Computed values

transition-state theory on rev-vdW-DF2//r2SCAN+rVV10 gives the reaction Hf(NMe2)4 → C8H23HfN4* + H* (by C-H scission; Hf(NMe2)4 = tetrakis(dimethylamido)hafnium) at a full inhibitor layer of trimethoxy(propyl)silane (bound by Si(nPr)(OMe)3 → SiC5H13O2* + CH3O*; 1.3 per nm²) on bare C54-TiSi2(001) (1.57 nm² cell, gas at 10 Pa) (remark: not checked against measurements; an unconfirmed saddle; assumes that the H is carried off; the slab has a lower form; with estimated vibrations) a lg(r_net / s⁻¹) per site, competing pathways excluded, T = 150 °C of -10.8, a lg(r_net / s⁻¹) per site, competing pathways excluded, T = 250 °C of -10.1 and a lg(r_net / s⁻¹) per site, competing pathways excluded, T = 350 °C of -9.6. CCSD(T)//PBE0-D3(BJ) predicts that the gas-phase reaction InCl2(Me-amd) → InCl2 + Me-amd (Me-amd: N,N'-dimethylacetamidinato) (remark: not checked against measurements; the program warned about an electronic state) has a bond dissociation enthalpy at 298 K of 364.9 kJ/mol. r2SCAN+rVV10//rev-vdW-DF2 predicts that the dissociation of adsorbed O3 into adsorbed O2 and O on O-precovered Rh(111) (9.9 O atoms per nm²) (surface cell area 1.01 nm²) (remark: the same calculation in rev-vdW-DF2 missed its lab check on clean surfaces' barriers; the saddle has no imaginary mode on a rigid slab; the layer rearranges into a higher form than its reference, and a lower one may exist; the search may have missed a lower arrangement of the layer; the slab's lower magnetic state isn't used) has a transition-state energy referenced to the vapor-phase reactant of -1.10 eV. HSE06 gives the (Ge_Si–V_O) defect complex in alpha-quartz SiO2 (P3221, #154) (spin-1/2 center with charge -1 and roughly C1 symmetry) (remark: a lower, rearranged state exists) a total spin population on the Ge atoms of 0.34 electrons, a total spin population on the O atoms of 0.30 electrons and a total spin population on the Si atoms of 0.36 electrons. r2SCAN on HSE06 geometries gives a Fe_i center in zinc-blende SiGe (F-43m, #216) (an ordered alloy, charge +1, spin 3/2, about C3v symmetry, nucleus: Ge with 4 Si at 2.40 to 2.47 Å and 1 Fe at 2.78 Å, 2.78 Å from the atom with the most spin, mean of 3 alike) a ∫(ρ↑ − ρ↓) dV over the atom's Voronoi cell of 0.017 electrons. ωB97M-V//ωB97X-D3(BJ) gives loss of Br⁻ from gaseous RuBr4⁻ to give RuBr3 (remark: not checked against measurements; a ground state's spin is unsure) a dissociation energy at 0 K of 2.72 eV. r2SCAN+rVV10 predicts that t-ZrO2 (space group P42/nmc) with uncompensated vacancies on 4.69% of the O sublattice (σ = 0, Zr32O61 supercell) (remark: this method missed its lab check) has a total energy difference with respect to the polar Pca2_1 polymorph of 13.3 meV per formula unit. HISS predicts that one added water molecule (whole or as two hydroxyls) in amorphous In-Ga oxide (In:Ga = 2:1) (at a site beside a void where it rests at charge 0 as a whole molecule, with O bonded to In at 2.39 Å, Fermi level at the conduction band minimum, against water vapour) (remark: a learned potential made the glass; not checked against measurements, and a related check on crystals missed; without dispersion; one site in one model) has a formation energy in charge state 0 of -0.46 eV. r2SCAN predicts that a Zn atom (bonded to 5 O; to 4 O without the defect; 3.92 Å from the defect) at interstitial H (charge -1; as a hydroxyl; nearest metals Zn at 2.4 Å, Zn at 2.4 Å, Zn at 2.5 Å, In at 2.7 Å and Ga at 2.8 Å) in amorphous InGaZnO4 (remark: such values missed their lab check; a learned potential made the glass; metals trap two of the electrons, and in HSE06 such forms are almost never as stable as charge +1; includes a lasting rearrangement of the glass) has a zinc-67 quadrupolar coupling C_Q of 26.7 MHz and a η (EFG) of 0.44. PBEsol gives monoclinic (P21/c) ZrO2 with Cd on 9.38% of the cation sites and compensating vacancies on 4.69% of the O sites (stress-free, one quasi-random Zr29Cd3O61 cell) a mean static dielectric constant at fixed strain of 20.9, a smallest eigenvalue of the static εr tensor at zero strain change of 18.2, a middle eigenvalue of the static dielectric tensor at fixed strain of 21.5 and a highest principal static relative permittivity at constant strain of 23.0. transition-state theory on r2SCAN+rVV10 predicts that the reaction Si-O + H2O → Si-OH + H-O of one molecule with one Si-O bond in organosilicate glass (SiCOH) with CH3/Si = 1/3 (Si30C10O55H30 model) (cleavage of one 1.63 Å bond chosen for a low-lying product, between an attacked Si bonded to 3 O and 1 C and a leaving O bridging 2 Si at an angle of 151°) (remark: not checked against measurements; the glass is a bond-switching model; may be several orders of magnitude too high; no tunnelling or back reaction) has a log₁₀ of the elementary-step rate constant in s⁻¹ once the molecule has reached the bond, at 25 °C of -2.1 and a decadic logarithm of the rate in s⁻¹, normalised per bond, with the dissolved molecules in equilibrium with 1 bar of gas at 25 °C of -11.3. CCSD(T)//PBE0-D3(BJ) gives the gas-phase reaction InCl2(SH) → InCl2 + SH (remark: not checked against measurements) a bond dissociation enthalpy at 298 K of 290.7 kJ/mol. harmonic transition-state theory on r2SCAN+rVV10//rev-vdW-DF2 predicts that the reaction Ru(C2H5)Cp(CO)2* → Ru(C2H5)Cp(CO)* + CO* on Ru(0001) precovered with 5.0 C2H5 per nm² (surface cell area 1.59 nm²) (remark: the same calculation in rev-vdW-DF2 missed its lab check on clean surfaces' barriers; the layer rearranges into a higher form than its reference, and a lower one may exist; the search may have missed a lower arrangement of the layer; may be too fast, as any rise to the separated fragments isn't counted) has a log10 kf(200 °C) in s⁻¹ of 6.5, a log10 kf(300 °C) in s⁻¹ of 7.8, a log10 kf(400 °C) in s⁻¹ of 8.6 and a log10 of the reactive sticking coefficient at 300 °C, neglecting site blocking by the layer of -0.1. r2SCAN gives an O atom (bonded to 3 In and 1 Ga; to 2 In and 1 Ga without the defect; 3.46 Å from the defect) at interstitial H (charge +1; as a hydroxyl; nearest metals Zn at 2.5 Å, In at 2.5 Å, Ga at 2.6 Å, Zn at 2.7 Å and Zn at 3.0 Å) in In-Ga-Zn oxide (amorphous, 5:1:6 metal atomic ratio) (remark: not checked against measurements; a learned potential made the glass; includes a lasting rearrangement of the glass; without the cell's charged background, about 0.2 eV higher per unit of positive charge; with the core hole its sign may differ) an initial-state O 1s binding energy relative to the average for oxygen in the defect-free film of 0.18 eV and an initial-state ΔBE(O 1s) vs. the same atom without the defect of 0.35 eV. PBEsol gives C diffusing interstitially in Ge (path: the lowest for long-range travel, charge 0) (remark: the same calculation in r2SCAN missed its lab check) a lowest principal component of the activation elastic dipole tensor, transition state minus the orientation average of the ground state (positive if the crystal expands) of -3.0 eV, a middle principal value of the elastic dipole difference between the transition state and the orientational average of the ground state, positive for expansion of -1.9 eV and a maximum eigenvalue of the elastic dipole difference P_saddle − ⟨Pgs⟩, with ⟨ ⟩ the average over orientations (positive = expansive) of 8.8 eV. rev-vdW-DF2 gives Ru2P (Pnma) (remark: has imaginary modes) a minimum P-Ru distance of 2.273 Å and a minimum Ru-Ru distance of 2.729 Å.